According to ωB97M-V//r2SCAN+rVV10, SnMe(NMe2)3 adsorbed on hydroxylated α-Al2O3(0001), with 15.3 bridging OH per nm² (adsorbed without dissociation, 0.73/nm²) (remark: not checked against measurements) has an adsorption energy (negative if bound) of -1.17 eV.

At the GGA-PBEsol level, a 3-atom cobalt nucleus on the clean MgO(100) surface (lowest-energy structure found, unreacted with the surface) (remark: the same calculation in r2SCAN+rVV10 missed its lab check; a cluster changed between flat and heaped in this method; the flat form isn't level) shows a binding energy per atom against isolated adatoms (positive if bound) of 1.53 eV, an energy to detach one atom as an isolated adatom of 2.36 eV, an energy per atom relative to the bulk metal of 2.73 eV and a binding energy per atom against free atoms (positive if bound) of 3.09 eV.

According to optB88-vdW//rev-vdW-DF2, the reaction Ni(EtCp)2(g) + 2 SiH3CH3(g) → NiSi2(s) + 2 cyclo[C(CCH2)CHCHCHCH](g) + 6 H2(g) + 2 CH3(g) (remark: this method missed its lab check, putting depositions too far uphill) has an electronic reaction energy of 8.34 eV, a reaction free energy with each gas at 1 bar (200 °C) of 2.91 eV, a reaction free energy with each gas at 1 bar (300 °C) of 2.00 eV and a reaction free energy with each gas at 1 bar (400 °C) of 1.08 eV.

According to r2SCAN ΔSCF on r2SCAN+rVV10 geometries, a Ga atom (bonded to Si of the surface) of reacted GaCl3 (split into Ga (on Si) and 3 × Cl (on Si)) on clean Si(100)-p(2×2) surface with asymmetric dimers (0.85 nm⁻² coverage) (remark: its lab check passed, but had no case like this; its calibration, in a metal, may not carry over; other products may be lower) has a core-level Ga 2p3/2 binding energy (from the vacuum level of the adsorbate-free surface, calibrated to one measured line) of 1122.85 eV.

At the DFT-LDA level, a (110) superlattice of rock-salt MgO and BeO (5 and 1 cation planes in turn, stress-free, space group Pm, pseudocubic axes a ≤ b) (remark: not checked against measurements) shows a lattice constant a of 4.117 Å, a lattice constant b of 4.117 Å, a lattice constant c of 4.182 Å, a volume per formula unit of 17.72 Å³ and a largest deviation of a cell angle from 90° of 1.0 degrees.

At the rev-vdW-DF2 level, the elementary step *HI → *H + *I on the Al-terminated (110) surface of Al3Ta (remark: this method missed its lab check; no saddle, as the path falls straight to the products; the top lies below the separated reactants or products) shows an energy of the proposed path's top above the adsorbed reactant of -0.02 eV and an energy of the proposed path's top relative to the gas-phase reactant of -0.35 eV.

At the RPBE//r2SCAN+rVV10 level, the reaction Hf* + 4 F* + 3 Ga(NMe2)3(g) → Hf vacancy + HfF(NMe2)3(g) + 3 GaF(NMe2)2(g) at a top Hf atom (originally bonded to 5 F and 1 O) on amorphous HfO2 with 6.7 F/nm² (1.19 nm² supercell) (remark: r2SCAN+rVV10 missed its lab check on which materials etch; one patch of a glass that a learned potential made; the surface is metastable, as it has a lower form) shows an overall reaction energy per atom removed of 2.54 eV.

At the transition-state theory on r2SCAN+rVV10 level, Mo(CO)6 adsorbed on a full inhibitor layer of trimethoxy(propyl)silane (bound by Si(nPr)(OMe)3 → SiC5H13O2* + CH2O* + ½ H2; 2.0 per nm²), less one molecule per cell, on bare W(110) slab (lateral cell area 1.48 nm², under 10 Pa of gas) (remark: not checked against measurements; the reference layer relaxed to a lower form; with estimated vibrations) shows a log10 of the equilibrium fractional coverage by the intact molecule, ignoring reactions (250 °C) of -7.4.

At the r2SCAN with semicore states level, an O atom (bonded to 2 Ga and 1 Zn at 1.81 to 1.93 Å) in low-density amorphous InGaZnO4 (5.24 g/cm³) (melt-quench model no. 2, without defects) (remark: such values missed their lab check; a learned potential made the glass) shows a quadrupole coupling C_Q of ¹⁷O of 5.37 MHz.

According to r2SCAN+rVV10//rev-vdW-DF2, *CH3NHCHCH2 → *CH3NHCCH2 + *H over Ni(111) (remark: the same calculation in rev-vdW-DF2 missed its lab check) has an activation barrier from the adsorbed reactant of 0.56 eV and an energy of the transition state relative to the gas-phase reactant of -1.15 eV.

At the HSE06 ΔSCF on r2SCAN+rVV10 geometries level, a C atom (in CH3; bonded to 3 H, and to Si of the surface) of reacted GaMe3 (split into C2H6Ga (on Ge) and CH3 (on Si)) on Si0.5Ge0.5(100)(2×1) surface with one hydrogen atom bonded to each end of every dimer (0.82 nm⁻² coverage) (remark: not checked against measurements; one random arrangement of the alloy; other products may be lower) shows a core-level C 1s binding-energy shift (relative to C bonded to 3 H and Ga in gaseous GaMe3) of -0.52 eV.

According to DD-PBE0 + transition-state theory with r2SCAN prefactors, one H substituting for O in amorphous In-Ga-Zn oxide (In:Ga:Zn = 1:1:2) (site average) (remark: a learned potential made the glass; not checked against measurements) has a log10 of the lowest-barrier hop's rate per second (charge +1, from H on metal to a hydroxyl, at 100 °C) of -2.7, a log10 of the lowest-barrier hop's rate per second (charge +1, from H on metal to a hydroxyl, at 250 °C) of 1.8 and a log10 of the lowest-barrier hop's rate per second (charge +1, from H on metal to a hydroxyl, at 400 °C) of 4.4.

According to DFT-LDA, wurtzite-type Al0.83Sc0.17N with indium substituted on 8.33% of the cation sites (cell relaxed to zero stress, single Al36Sc8In4N48 SQS, lowest-energy polarization inversion path found with no imposed uniformity, 48 f.u.) (remark: not checked against measurements) has a switching barrier of 80.2 meV per formula unit.

According to rev-vdW-DF2//r2SCAN+rVV10, AlMe3 adsorbed on bare β-Ga2O3(010) (coverage 0.73 per nm², reacted: split into AlC2H6 (on Ga and O) and CH3 (on Ga), 1 Al-C bond opened) (remark: not checked against measurements; counts from the monomer, though the vapour can be largely dimers; the surface is metastable, as it has a lower form; other products may be lower) has a reactive adsorption energy from the gas (negative if exothermic) of -4.38 eV.

According to ωB97M-V/SMD//B3LYP-D4, the aqueous-phase peracetic acid oxidation of the Ge-Si bond in a Ge(SiH3)2(OH)-SiH3 cluster representing SiGe (3 additional explicit water molecules, 1 M etchant, stepwise oxidation) (remark: this method missed its lab check; the vibrations don't confirm a saddle; ωB97M-V's barriers for Ge and SiGe are far above those from measured etch rates) has a gas-phase electronic part of the Gibbs energy barrier at 25 °C of 11.4 kJ/mol, a continuum solvation part of the Gibbs energy barrier at 25 °C of -2.1 kJ/mol, a zero-point part of the Gibbs energy barrier at 25 °C of 4.8 kJ/mol, a thermal enthalpy part of the Gibbs energy barrier at 25 °C of -2.1 kJ/mol and an entropic (-TΔS) part of the Gibbs energy barrier at 25 °C of 60.2 kJ/mol.

According to optB88-vdW on rev-vdW-DF2 geometries, an ordered monolayer of the carboxylic acid C12H24O2 (R-COOH → RCOO* + ½ H2, R = undecyl) on unmodified molybdenum (110) (4.09 molecules/nm², 2 per cell) (remark: not checked against measurements; a carboxylate has bent over, and binds through its carbon too) has a reaction energy per molecule (from the uncoated surface and the gas, negative if favourable) of -3.55 eV.